[r²SCAN] Lu-Ni-Al compound LuNiAl4 in Cmcm, no. 63: field gradient Vzz (Lu) = 12.8 ×10²¹ V/m², field gradient's asymmetry (Lu) = 0.20, quadrupole coupling size (Lu) = 1078 MHz, highest NQR line (Lu) = 230 MHz, field gradient Vzz (Ni) = -2.05 ×10²¹ V/m², field gradient's asymmetry (Ni) = 0.89
[r²SCAN] barium gallium niobium oxide Ba4GaNbO8 in P2_1/c, no. 14: field gradient Vzz (Ga) = 5.65 ×10²¹ V/m², field gradient's asymmetry (Ga) = 0.83, quadrupole coupling size (Ga) = 23.4 MHz, highest NQR line (Ga) = 13.0 MHz, field gradient Vzz (Nb) = 2.84 ×10²¹ V/m², field gradient's asymmetry (Nb) = 0.81
[r²SCAN] titanium niobium boride TiNb2B6 in P6/mmm, no. 191: field gradient Vzz (Ti) = 1.70 ×10²¹ V/m², field gradient's asymmetry (Ti) = 0.00, quadrupole coupling size (Ti) = 10.2 MHz, highest NQR line (Ti) = 2.18 MHz, field gradient Vzz (Nb) = 4.79 ×10²¹ V/m², field gradient's asymmetry (Nb) = 0.00
[r2SCAN+U] NaMn2VF8 in Cmmm: field gradient Vzz (Na) = -1.56 ×10²¹ V/m², field gradient's asymmetry (Na) = 0.75, quadrupole coupling size (Na) = 3.92 MHz, highest NQR line (Na) = 2.14 MHz, field gradient Vzz (Mn) = -2.56 ×10²¹ V/m², field gradient's asymmetry (Mn) = 0.16
[r²SCAN] Ba5Al5Sn in P-6m2: field gradient Vzz (Sn) = 2.96 ×10²¹ V/m², field gradient's asymmetry (Sn) = 0.00
[r²SCAN] calcium nickel silicide CaNi3Si2 in C2/m, no. 12: field gradient Vzz (Ca) = -1.28 ×10²¹ V/m², field gradient's asymmetry (Ca) = 0.55, quadrupole coupling size (Ca) = 1.26 MHz, highest NQR line (Ca) = 0.261 MHz
[r²SCAN] Ni-Ru-Zn compound Ni2RuZn in P4/mmm, no. 123: field gradient Vzz (Ni) = -0.85 ×10²¹ V/m², field gradient's asymmetry (Ni) = 0.00, quadrupole coupling size (Ni) = 3.32 MHz, highest NQR line (Ni) = 1.66 MHz, field gradient Vzz (Ru) = -0.68 ×10²¹ V/m², field gradient's asymmetry (Ru) = 0.00
[r²SCAN] SrAg6In4 in P-6: field gradient Vzz (Sr) = 0.07 ×10²¹ V/m², field gradient's asymmetry (Sr) = 0.00, quadrupole coupling size (Sr) = 0.547 MHz, highest NQR line (Sr) = 0.091 MHz
[r2SCAN+U] CoGeF6 in R-3: field gradient Vzz (Co) = 8.86 ×10²¹ V/m², field gradient's asymmetry (Co) = 0.00, quadrupole coupling size (Co) = 89.9 MHz, highest NQR line (Co) = 19.3 MHz, field gradient Vzz (Ge) = -0.35 ×10²¹ V/m², field gradient's asymmetry (Ge) = 0.00
[r2SCAN+rVV10] GaGeAsSe in P3m1, no. 156: field gradient Vzz (Ga) = -7.03 ×10²¹ V/m², field gradient's asymmetry (Ga) = 0.00, quadrupole coupling size (Ga) = 29.1 MHz, highest NQR line (Ga) = 14.5 MHz, field gradient Vzz (Ge) = -4.66 ×10²¹ V/m², field gradient's asymmetry (Ge) = 0.00
[r²SCAN] K3(SeO4)F in I4/mcm, no. 140: field gradient Vzz (Se) = -0.87 ×10²¹ V/m², field gradient's asymmetry (Se) = 0.00, field gradient Vzz (O) = 16.7 ×10²¹ V/m², field gradient's asymmetry (O) = 0.07, quadrupole coupling size (O) = 10.3 MHz, highest NQR line (O) = 3.09 MHz
[r2SCAN+rVV10] LaSnOTe2 in P4/nmm: field gradient Vzz (La) = 10.1 ×10²¹ V/m², field gradient's asymmetry (La) = 0.00, quadrupole coupling size (La) = 50.3 MHz, highest NQR line (La) = 10.8 MHz, field gradient Vzz (Sn) = -9.31 ×10²¹ V/m², field gradient's asymmetry (Sn) = 0.00
[r²SCAN] La-Pd compound La7Pd3 in P6_3mc, no. 186: field gradient Vzz (Pd) = 11.1 ×10²¹ V/m², field gradient's asymmetry (Pd) = 0.78, quadrupole coupling size (Pd) = 177 MHz, highest NQR line (Pd) = 48.6 MHz
[r²SCAN] calcium yttrium indium oxide CaYIn4O8 in R3m, no. 160: field gradient Vzz (Ca) = -0.09 ×10²¹ V/m², field gradient's asymmetry (Ca) = 0.00, quadrupole coupling size (Ca) = 0.087 MHz, highest NQR line (Ca) = 0.019 MHz, field gradient Vzz (Y) = -7.55 ×10²¹ V/m², field gradient's asymmetry (Y) = 0.00
[r²SCAN] NaYbP2O7 in P2_1/c, no. 14: field gradient Vzz (Na) = -0.46 ×10²¹ V/m², field gradient's asymmetry (Na) = 0.63, quadrupole coupling size (Na) = 1.17 MHz, highest NQR line (Na) = 0.621 MHz
[r²SCAN] potassium lithium manganese selenide KLiMnSe2 in I-4m2, no. 119: field gradient Vzz (Se) = 6.79 ×10²¹ V/m², field gradient's asymmetry (Se) = 0.73
[r²SCAN] thallium ruthenium fluoride Tl6RuF12 in P-1, no. 2: field gradient Vzz (Ru) = 17.6 ×10²¹ V/m², field gradient's asymmetry (Ru) = 0.38, quadrupole coupling size (Ru) = 195 MHz, highest NQR line (Ru) = 57.1 MHz
[r²SCAN] cesium thallium tungsten oxide CsTlW2O8 in P-3m1, no. 164: field gradient Vzz (W) = 3.77 ×10²¹ V/m², field gradient's asymmetry (W) = 0.00
[r²SCAN] lithium calcium copper hydride LiCa2CuH6 in Fm-3m, no. 225: field gradient Vzz (Li) = 0.00 ×10²¹ V/m², field gradient Vzz (Ca) = 0.00 ×10²¹ V/m², field gradient Vzz (Cu) = 0.00 ×10²¹ V/m², field gradient Vzz (H) = 0.37 ×10²¹ V/m², field gradient's asymmetry (H) = 0.00, quadrupole coupling size (H) = 0.025 MHz
[r²SCAN] CuAlAsO in P4/nmm: field gradient Vzz (O) = 0.30 ×10²¹ V/m², field gradient's asymmetry (O) = 0.00, quadrupole coupling size (O) = 0.185 MHz, highest NQR line (O) = 0.055 MHz
[r2SCAN+rVV10] C7H15NO10Zn in P-1, no. 2: field gradient Vzz (N) = -7.30 ×10²¹ V/m², field gradient's asymmetry (N) = 0.18, quadrupole coupling size (N) = 3.61 MHz, highest NQR line (N) = 2.87 MHz, field gradient Vzz (Zn) = -2.13 ×10²¹ V/m², field gradient's asymmetry (Zn) = 0.74
[r2SCAN+rVV10] BiIn2Se4 in I4/m: field gradient Vzz (Bi) = -80.3 ×10²¹ V/m², field gradient's asymmetry (Bi) = 0.00, quadrupole coupling size (Bi) = 819 MHz, highest NQR line (Bi) = 137 MHz, field gradient Vzz (In) = -4.96 ×10²¹ V/m², field gradient's asymmetry (In) = 0.01
[r²SCAN] scandium nickel boride Sc3Ni7B2 in R-3m, no. 166: field gradient Vzz (B) = -0.48 ×10²¹ V/m², field gradient's asymmetry (B) = 0.00, quadrupole coupling size (B) = 0.473 MHz, highest NQR line (B) = 0.237 MHz
[r²SCAN] La-Ni-In compound La2NiIn8 in P4/mmm, no. 123: field gradient Vzz (La) = 1.24 ×10²¹ V/m², field gradient's asymmetry (La) = 0.00, quadrupole coupling size (La) = 6.19 MHz, highest NQR line (La) = 1.33 MHz, field gradient Vzz (Ni) = -1.90 ×10²¹ V/m², field gradient's asymmetry (Ni) = 0.00
[r2SCAN+rVV10] Rb2PaAt6 in Fm-3m: field gradient Vzz (Rb) = 0.00 ×10²¹ V/m², field gradient Vzz (At) = 13.9 ×10²¹ V/m², field gradient's asymmetry (At) = 0.00
[r²SCAN] Th(AsO4)F in C2/m: field gradient Vzz (Th) = -14.1 ×10²¹ V/m², field gradient's asymmetry (Th) = 0.15, quadrupole coupling size (Th) = 1062 MHz, highest NQR line (Th) = 317 MHz, field gradient Vzz (As) = 6.01 ×10²¹ V/m², field gradient's asymmetry (As) = 0.67
[r2SCAN+U] lithium uranium fluoride LiUF4 in C2/c, no. 15: field gradient Vzz (Li) = 0.072 ×10²¹ V/m², field gradient's asymmetry (Li) = 0.74, quadrupole coupling size (Li) = 0.069 MHz, highest NQR line (Li) = 0.038 MHz
[r2SCAN+rVV10] platinum rhodium telluride PtRhTe3 in R-3m, no. 166: field gradient Vzz (Rh) = 2.21 ×10²¹ V/m², field gradient's asymmetry (Rh) = 0.00
[r²SCAN] sodium radium bismuth oxide NaRa4Bi3O12 in Im-3m, no. 229: field gradient Vzz (Na) = 0.00 ×10²¹ V/m², field gradient Vzz (Ra) = -0.63 ×10²¹ V/m², field gradient's asymmetry (Ra) = 0.00, field gradient Vzz (Bi) = -57.2 ×10²¹ V/m², field gradient's asymmetry (Bi) = 0.00, quadrupole coupling size (Bi) = 584 MHz
[r2SCAN+rVV10] tantalum vanadium sulfide Ta2VS6 in C2/m, no. 12: field gradient Vzz (Ta) = -11.8 ×10²¹ V/m², field gradient's asymmetry (Ta) = 0.06, quadrupole coupling size (Ta) = 907 MHz, highest NQR line (Ta) = 194 MHz, field gradient Vzz (V) = -2.68 ×10²¹ V/m², field gradient's asymmetry (V) = 0.02
[r2SCAN+rVV10] AgBr2Cl6 in C2/c: field gradient Vzz (Ag) = -1.11 ×10²¹ V/m², field gradient's asymmetry (Ag) = 0.78, field gradient Vzz (Br) = 120 ×10²¹ V/m², field gradient's asymmetry (Br) = 0.19, quadrupole coupling size (Br) = 895 MHz, highest NQR line (Br) = 450 MHz
[r2SCAN+rVV10] sodium copper plutonium telluride NaCuPuTe3 in Cmcm, no. 63: field gradient Vzz (Na) = -0.25 ×10²¹ V/m², field gradient's asymmetry (Na) = 0.04, quadrupole coupling size (Na) = 0.628 MHz, highest NQR line (Na) = 0.314 MHz, field gradient Vzz (Cu) = 0.31 ×10²¹ V/m², field gradient's asymmetry (Cu) = 0.37